Calculated properties

[r²SCAN with semicore states] amorphous InGaZnO_x (In/Ga/Zn molar ratio 2/1/1), O atom (bonded to 2 In and 1 Ga at 1.84 to 2.15 Å), defect-free, quenched sample 3 (remark: such values missed their lab check; a learned potential made the glass): quadrupole coupling C_Q of ¹⁷O = 5.75 MHz
[r2SCAN] reduced-density amorphous InGaZnO₄ (ρ = 5.24 g cm⁻³), O atom (bonded to 1 In, 1 Ga and 1 Zn; 2.67 Å from the defect) at interstitial H (charge -1; as H on metal; nearest metals Zn at 1.6 Å, Zn at 1.7 Å, In at 3.3 Å, Zn at 3.4 Å and Zn at 3.4 Å) (remark: such values missed their lab check; a learned potential made the glass; usually not the lowest form at this charge): quadrupole coupling C_Q of ¹⁷O = 4.78 MHz, field-gradient asymmetry η = 0.03
[r2SCAN] amorphous In2O3, O atom (bonded to 3 In; 1.93 Å from the defect) at an O vacancy (charge +2; the missing O was bonded to 4 In; nearest metals In at 1.9 Å, In at 2.3 Å, In at 2.6 Å, In at 2.8 Å and In at 3.0 Å) (remark: such values missed their lab check; a learned potential made the glass; the sign means little, as η is near 1): quadrupole coupling C_Q of ¹⁷O = 3.67 MHz, field-gradient asymmetry η = 0.95
[HSE06 on r²SCAN geometries] amorphous In-Ga-Zn oxide (In:Ga:Zn = 1:1:4), O atom (bonded to 2 Ga and 1 Zn; 2.77 Å from the defect) at an O vacancy holding one H (charge -1; as H on metal; the missing O was bonded to 1 In, 1 Ga and 2 Zn; nearest metals Zn at 1.6 Å, In at 1.6 Å, Zn at 2.1 Å, Zn at 2.4 Å and Ga at 2.9 Å) (remark: such values missed their lab check; a learned potential made the glass; it may ionize in a larger cell; metals trap two of the electrons, and in HSE06 such forms are almost never as stable as charge +1): quadrupole coupling C_Q of ¹⁷O = 5.07 MHz
[LAK on r²SCAN geometries] amorphous InGaZnO_x (In/Ga/Zn molar ratio 2/2/1), O atom (bonded to 1 In, 1 Ga and 1 Zn at 1.82 to 2.13 Å), defect-free, quenched sample 1 (remark: such values missed their lab check; a learned potential made the glass): quadrupole coupling C_Q of ¹⁷O = 4.81 MHz
[r2SCAN] amorphous InGaZnO_x (In/Ga/Zn molar ratio 1/4/1), O atom (bonded to 3 Ga; 2.96 Å from the defect) at an O vacancy (charge 0; the missing O was bonded to 3 Ga; nearest metals Ga at 1.4 Å, Ga at 1.6 Å, Ga at 2.1 Å, Ga at 2.8 Å and Ga at 3.4 Å) (remark: such values missed their lab check; a learned potential made the glass): quadrupole coupling C_Q of ¹⁷O = 4.98 MHz, field-gradient asymmetry η = 0.54
[LAK on r²SCAN geometries] amorphous InGaZnO_x (In/Ga/Zn molar ratio 4/1/1), O atom (bonded to 2 In and 2 Ga; 3.95 Å from the defect) at an O vacancy (charge +2; the missing O was bonded to 3 In and 1 Ga; nearest metals In at 2.2 Å, Ga at 2.2 Å, In at 2.4 Å, In at 2.7 Å and Zn at 3.0 Å) (remark: such values missed their lab check; a learned potential made the glass; includes a lasting rearrangement of the glass): quadrupole coupling C_Q of ¹⁷O = 3.94 MHz
[r²SCAN with semicore states] amorphous In-Ga-Zn oxide (In:Ga:Zn = 1:1:2), O atom (bonded to 2 In and 2 Zn at 1.91 to 2.27 Å), defect-free, quenched sample 2 (remark: such values missed their lab check; a learned potential made the glass): quadrupole coupling C_Q of ¹⁷O = 2.19 MHz
[HSE06 on r²SCAN geometries] non-crystalline Ga₂O₃, O atom (bonded to 3 Ga at 1.81 to 1.94 Å) (the higher in coupling of 2 such), defect-free, quenched sample 1 (remark: such values missed their lab check; a learned potential made the glass): quadrupole coupling C_Q of ¹⁷O = 5.97 MHz
[HSE06 on r²SCAN geometries] amorphous InGaZnO_x (In/Ga/Zn molar ratio 3/1/1), O atom (bonded to 3 In; 3.78 Å from the defect) at an O vacancy holding one H (charge -1; as H on metal; the missing O was bonded to 3 In; nearest metals In at 1.8 Å, In at 2.0 Å, In at 2.5 Å, Zn at 2.6 Å and In at 3.6 Å) (remark: such values missed their lab check; a learned potential made the glass; metals trap two of the electrons, and in HSE06 such forms are almost never as stable as charge +1): quadrupole coupling C_Q of ¹⁷O = 4.83 MHz
[r2SCAN] amorphous InGaZnO_x (In/Ga/Zn molar ratio 1/3/2), O atom (bonded to 2 Ga and 1 Zn at 1.81 to 2.02 Å) (the higher in coupling of 2 such), defect-free, quenched sample 5 (remark: such values missed their lab check; a learned potential made the glass): quadrupole coupling C_Q of ¹⁷O = 5.52 MHz, field-gradient asymmetry η = 0.37
[HSE06 on r²SCAN geometries] amorphous Ga-Zn oxide (Ga:Zn = 5:1), O atom (bonded to 3 Ga; to 2 Ga and 1 Zn without the defect; 3.12 Å from the defect) at an O vacancy (charge 0; the missing O was bonded to 3 Ga; nearest metals Ga at 1.6 Å, Ga at 1.6 Å, Ga at 2.3 Å, Ga at 3.3 Å and Ga at 3.7 Å) (remark: such values missed their lab check; a learned potential made the glass; the sign means little, as η is near 1): quadrupole coupling C_Q of ¹⁷O = 4.49 MHz
[HSE06 on r²SCAN geometries] a-InGaO (In:Ga = 3:1), O atom (bonded to 4 In at 2.13 to 2.31 Å), defect-free, quenched sample 3 (remark: such values missed their lab check; a learned potential made the glass): quadrupole coupling C_Q of ¹⁷O = 2.91 MHz
[r2SCAN] a-InGaO (In:Ga = 1:5), O atom (bonded to 3 Ga; 2.79 Å from the defect) at interstitial H (charge -1; as H on metal; nearest metals Ga at 1.6 Å, In at 2.5 Å, Ga at 3.0 Å, Ga at 3.2 Å and Ga at 3.5 Å) (remark: such values missed their lab check; a learned potential made the glass; usually not the lowest form at this charge): quadrupole coupling C_Q of ¹⁷O = 5.66 MHz, field-gradient asymmetry η = 0.39
[LAK on r²SCAN geometries] amorphous In-Ga-Zn oxide (In:Ga:Zn = 2:3:1), O atom (bonded to 3 In; 3.29 Å from the defect) at an O vacancy holding one H (charge +1; as H on metal; the missing O was bonded to 2 In, 1 Ga and 1 Zn; nearest metals Ga at 1.8 Å, In at 2.1 Å, Zn at 2.5 Å, In at 2.5 Å and In at 3.6 Å) (remark: such values missed their lab check; a learned potential made the glass): quadrupole coupling C_Q of ¹⁷O = -4.49 MHz
[HSE06 on r²SCAN geometries] amorphous InGaZnO_x (In/Ga/Zn molar ratio 1/2/1), O atom (bonded to 1 In, 2 Ga and 1 Zn; 2.49 Å from the defect) at an O vacancy (charge 0; the missing O was bonded to 1 Ga and 3 Zn; nearest metals Zn at 1.5 Å, Zn at 1.6 Å, Zn at 1.6 Å, Ga at 2.7 Å and In at 3.5 Å) (remark: such values missed their lab check; a learned potential made the glass; the sign means little, as η is near 1): quadrupole coupling C_Q of ¹⁷O = -2.71 MHz
[r2SCAN] amorphous In-Zn oxide (In:Zn = 2:1), O atom (bonded to 1 In and 3 Zn; 3.99 Å from the defect) at interstitial H (charge -1; as a hydroxyl; nearest metals In at 2.6 Å, Zn at 2.7 Å, In at 2.7 Å, In at 2.7 Å and Zn at 2.8 Å) (remark: such values missed their lab check; a learned potential made the glass; it may ionize in a larger cell; metals trap two of the electrons, and in HSE06 such forms are almost never as stable as charge +1; the sign means little, as η is near 1): quadrupole coupling C_Q of ¹⁷O = -1.02 MHz, field-gradient asymmetry η = 0.92
[LAK on r²SCAN geometries] a-GaZnO (Ga:Zn = 1:1), O atom (bonded to 1 Ga and 2 Zn; 2.53 Å from the defect) at interstitial H (charge -1; as H on metal; nearest metals Ga at 1.6 Å, Zn at 2.4 Å, Ga at 3.0 Å, Ga at 3.2 Å and Zn at 3.3 Å) (remark: such values missed their lab check; a learned potential made the glass; usually not the lowest form at this charge): quadrupole coupling C_Q of ¹⁷O = 5.13 MHz
[r2SCAN] amorphous InGaZnO_x (In/Ga/Zn molar ratio 3/1/2), O atom (bonded to 1 In, 1 Ga and 1 Zn at 1.91 to 2.26 Å), defect-free, quenched sample 5 (remark: such values missed their lab check; a learned potential made the glass): quadrupole coupling C_Q of ¹⁷O = 3.46 MHz, field-gradient asymmetry η = 0.60
[r2SCAN] a-InGaO (In:Ga = 1:2), O atom (bonded to 3 Ga; 2.77 Å from the defect) at interstitial H (charge -1; as H on metal; nearest metals Ga at 1.5 Å, Ga at 2.1 Å, In at 2.8 Å, Ga at 2.8 Å and In at 2.9 Å) (remark: such values missed their lab check; a learned potential made the glass; usually not the lowest form at this charge): quadrupole coupling C_Q of ¹⁷O = 5.57 MHz, field-gradient asymmetry η = 0.52
[HSE06 on r²SCAN geometries] amorphous In-Ga-Zn oxide (In:Ga:Zn = 10:1:1), O atom (bonded to 4 In; 2.60 Å from the defect) at an O vacancy holding one H (charge +1; as H on metal; the missing O was bonded to 4 In; nearest metals In at 2.2 Å, In at 2.2 Å, In at 2.5 Å, In at 3.1 Å and Zn at 3.4 Å) (remark: such values missed their lab check; a learned potential made the glass; the sign means little, as η is near 1): quadrupole coupling C_Q of ¹⁷O = 1.32 MHz
[r2SCAN] amorphous In-Ga-Zn oxide (In:Ga:Zn = 1:3:6), O atom (bonded to 1 In, 1 Ga and 2 Zn; 3.96 Å from the defect) at interstitial H (charge -1; as H on metal; nearest metals Zn at 1.7 Å, In at 1.9 Å, Zn at 2.8 Å, Zn at 2.9 Å and Zn at 3.2 Å) (remark: such values missed their lab check; a learned potential made the glass; usually not the lowest form at this charge): quadrupole coupling C_Q of ¹⁷O = -1.68 MHz, field-gradient asymmetry η = 0.33
[HSE06 on r²SCAN geometries] a-InZnO (In:Zn = 1:5), O atom (bonded to 4 Zn; 2.98 Å from the defect) at an O vacancy (charge 0; the missing O was bonded to 4 Zn; nearest metals Zn at 1.4 Å, Zn at 1.7 Å, Zn at 2.1 Å, Zn at 2.5 Å and Zn at 3.6 Å) (remark: such values missed their lab check; a learned potential made the glass): quadrupole coupling C_Q of ¹⁷O = 1.80 MHz
[LAK on r²SCAN geometries] a-InGaO (In:Ga = 2:1), O atom (bonded to 2 In and 1 Ga; to 3 In and 1 Ga without the defect; 2.71 Å from the defect) at an O vacancy (charge 0; the missing O was bonded to 1 In and 2 Ga; nearest metals Ga at 2.0 Å, In at 2.1 Å, Ga at 2.3 Å, In at 2.4 Å and In at 3.2 Å) (remark: such values missed their lab check; a learned potential made the glass; the sign means little, as η is near 1): quadrupole coupling C_Q of ¹⁷O = -4.71 MHz